PBEsol run on Si: silicon with 3 C and 2 N added, structure 366e1a finished: energy difference ΔE with respect to the starting configuration = -4.10 eV
PBEsol run on SiO2: α-quartz with 1 B added, and 1 O and 1 Si removed, in charge state −1, structure 33d2df finished: energy difference ΔE with respect to the starting configuration = -0.83 eV
PBEsol run on HfO2: polar orthorhombic HfO2 with 2 H added, in charge state +2, structure c6a9be finished: energy difference ΔE with respect to the starting configuration = -0.39 eV
PBEsol run on InP: the InP(110) surface with 2 O and 4 H added, and 1 P removed, structure 62b55e finished: energy difference ΔE with respect to the starting configuration = 0.17 eV
PBEsol run on SiC: 4H-SiC with 1 C, 2 N and 1 P added, and 3 Si removed, structure de6a53 finished: energy difference ΔE with respect to the starting configuration = -1.45 eV
PBEsol run on GaN: GaN with 1 O and 3 H added, and 1 Ga and 1 N removed, in charge state +1, structure 6a06c5 finished: energy difference ΔE with respect to the starting configuration = -3.19 eV
PBEsol run on AlN: AlN with 1 Sc and 2 H added, and 1 Al removed, in charge state +2, structure 2ff19e finished: energy difference ΔE with respect to the starting configuration = 0.06 eV
PBEsol run on Al2O3: the α-Al2O3(0001) surface with 2 F, 2 O and 2 H added, structure ceea28 finished: energy difference ΔE with respect to the starting configuration = -0.54 eV
PBEsol run on MoTe2: monolayer MoTe2 with 1 N, 1 O and 1 H added, and 1 Mo removed, structure 1a2d4e finished: energy difference ΔE with respect to the starting configuration = 0.52 eV
PBEsol run on WSe2: monolayer WSe2 with 3 Si added and 2 Se removed, structure 285c5d finished: energy difference ΔE with respect to the starting configuration = -1.51 eV
PBEsol run on Ru: the Ru(0001) surface with 1 N, 1 O, 1 Ru and 1 H added, structure 8fece1 finished: energy difference ΔE with respect to the starting configuration = -0.91 eV
PBEsol run on defective ZrO2 (monoclinic, atoms added: 1 N + 3 H, atoms removed: 2 O, charge state: +2, structure ID 532877) finished: energy difference ΔE with respect to the starting configuration = -0.63 eV
PBEsol run on Cu: the Cu(111) surface with 1 O and 1 Si added, structure bc8a09 finished: energy difference ΔE with respect to the starting configuration = -0.04 eV
PBEsol run on MoSe2: monolayer MoSe2 with 1 F, 2 Mo, 1 O and 2 H added, structure 9ac0fe finished: energy difference ΔE with respect to the starting configuration = -0.08 eV